DFT results

According to r2SCAN+SOC, substitutional Sn on the In site (site 3 of 3) in orthorhombic In5La3 (Cmcm) (substituted fraction x = 1/20) (remark: doubtful: it includes the strain energy of another functional's geometry) has a substitution energy E_sub of -0.47 eV. According to PBEsol, substitutional Br on the Po site in tetragonal Al2HgPo4 (I-4) (substituted fraction x = 1/20) (remark: doubtful) has a substitution energy E_sub of -0.69 eV. According to HSE06, substitutional Ir on the Nb site (6-fold site) in tetragonal Nb3Sr2CsO10 (P4/mmm) (substituted fraction x = 1/6) (remark: doubtful: it includes the strain energy of another functional's geometry) has a substitution energy E_sub of 7.74 eV. According to PBEsol, substitutional La on the Ba site in tetragonal Sn2Ag2Ba (I4/mmm) (substituted fraction x = 1/5) has a substitution energy E_sub of -0.01 eV. According to MACE-MPA-0+D3(BJ) (machine-learned potential), substitutional In on the Ga site (4-fold site) in trigonal Al4Ga2N3P3 (P3m1) (substituted fraction x = 1/8) has a substitution energy E_sub of 1.37 eV. At the r2SCAN+rVV10 level, Y substituting for Sc in CaScCuS3 (Cmcm) (1 in 6) shows a substitution energy E_sub of -0.44 eV. At the LDA level, Al substituting for Cd (site 2 of 2) in Cd2Zn3Te5 (Cm) (1 in 6) (remark: doubtful: it includes the strain energy of another functional's geometry) shows a substitution energy E_sub of 1.02 eV. According to PBEsol, substitutional Mn on the Ir site (8-fold site) in tetragonal CuIr3Hf4 (I4/mmm) (substituted fraction x = 1/12) (remark: doubtful) has a substitution energy E_sub of 1.21 eV. At the PET-OMat-S (machine-learned potential) level, substitutional Co on the Ir site in tetragonal InRhIrZr (I-4m2) (substituted fraction x = 1/8) shows a substitution energy E_sub of 0.93 eV. According to PBEsol, substitutional In on the Cd site (next to 1 S and 3 Se) in trigonal ordered Mg0.5Cd0.5S0.75Se0.25 (P3m1) (substituted fraction x = 1/8) has a substitution energy E_sub of 1.04 eV. At the HSE06 level, substitutional Co on the Cu site in tetragonal Al4Cu4La3 (I-42m) (substituted fraction x = 1/12) shows a substitution energy E_sub of 1.03 eV. According to HSE06, I substituting for Se in zinc-blende BeSe (F-43m) (1 in 27) (remark: doubtful: it includes the strain energy of another functional's geometry) has a substitution energy E_sub of 3.49 eV. According to PBEsol, substitutional Ga on the As site in trigonal MnY6As2 (P31m) (substituted fraction x = 1/6) has a substitution energy E_sub of 1.62 eV. At the PBEsol level, substitutional Si on the In site (8-fold site) in monoclinic In3Zn8Ca3 (C2/m) (substituted fraction x = 1/6) shows a substitution energy E_sub of 0.31 eV. At the LDA level, substitutional Ga on the Ge site (site 3 of 3) in orthorhombic Ca5Ge3O (Fmmm) (substituted fraction x = 1/12) (remark: doubtful: it includes the strain energy of another functional's geometry) shows a substitution energy E_sub of 0.39 eV. According to r2SCAN+D3(BJ), Pb substituting for Sb (3-fold site) in InSb2Se3 (P-3m1) (1 in 12) has a substitution energy E_sub of 0.41 eV. According to PBEsol, substitutional Ga on the Pb site in cubic Pb2K2O3 (I213) (substituted fraction x = 1/8) has a substitution energy E_sub of -0.22 eV. At the optB88-vdW level, substitutional Br on the Se site (site 2 of 4) in monoclinic Ta7Se12 (C2/m) (substituted fraction x = 1/24) (remark: doubtful: it includes the strain energy of another functional's geometry) shows a substitution energy E_sub of 0.55 eV. At the r²SCAN level, substitutional Cd on the Hg site (site 1 of 3) in triclinic Zn4Hg3Te7 (P1) (substituted fraction x = 1/6) shows a substitution energy E_sub of -0.74 eV. At the optB88-vdW level, Ga substituting for Cd in CdHg3Se4 (I-42m) (1 in 4) (remark: doubtful: it includes the strain energy of another functional's geometry) shows a substitution energy E_sub of 0.13 eV. At the HSE06 level, substitutional Au on the Pt site (site 1 of 4) in triclinic In3Pt7 (P-1) (substituted fraction x = 1/21) (remark: doubtful: it includes the strain energy of another functional's geometry) shows a substitution energy E_sub of 0.47 eV. According to PBEsol, Zr substituting for Hf in Be17Hf2 (R-3m) (1 in 4) has a substitution energy E_sub of -0.15 eV. According to r2SCAN+D3(BJ), substitutional In on the Ta site in cubic RuTaBa2O6 (Fm-3m) (substituted fraction x = 1/4) has a substitution energy E_sub of 5.42 eV. At the r²SCAN level, substitutional Ge on the Al site (site 2 of 2) in monoclinic ordered Ga0.4Al0.6P (C2) (substituted fraction x = 1/9) shows a substitution energy E_sub of 2.46 eV. At the PBEsol level, substitutional Cr on the vanadium site in a sheet of VHfS2Se2 (substituted fraction x = 1/6) (remark: doubtful: the cells may be in different spin or electronic states, so their differences needn't come from the stated change) shows a substitution energy E_sub of 0.55 eV. At the HSE06 level, substitutional Ru on the Ir site in triclinic IrBaO5 (P-1) (substituted fraction x = 1/4) (remark: doubtful: it includes the strain energy of another functional's geometry) shows a substitution energy E_sub of -1.08 eV. According to LDA, substitutional W on the Nb site in rhombohedral NbTa2CrC4 (R3m) (substituted fraction x = 1/4) (remark: doubtful: it includes the strain energy of another functional's geometry) has a substitution energy E_sub of 1.44 eV. According to PBEsol, substitutional Zn on the Na site in tetragonal NaBGeO4 (I-4) (substituted fraction x = 1/8) has a substitution energy E_sub of 3.60 eV. At the PBEsol level, substitutional Pd on the Ag site (14-fold site) in trigonal Ag3Au2Mg4 (P-3m1) (substituted fraction x = 1/12) shows a substitution energy E_sub of -0.56 eV. According to vdW-DF2, substitutional Sb on the Te site (site 5 of 5) in trigonal ordered ZnSe0.375Te0.625 (P3m1) (substituted fraction x = 1/15) (remark: doubtful: it includes the strain energy of another functional's geometry) has a substitution energy E_sub of 1.35 eV. At the MACE-MPA-0 (machine-learned potential) level, S substituting for B in Ni2B (I4/mcm) (1 in 8) shows a substitution energy E_sub of 1.55 eV. At the vdW-DF2 level, substitutional I on the Se site (site 2 of 3) in monoclinic Hg6SSe5 (C2) (substituted fraction x = 1/15) (remark: doubtful: it includes the strain energy of another functional's geometry) shows a substitution energy E_sub of 0.23 eV.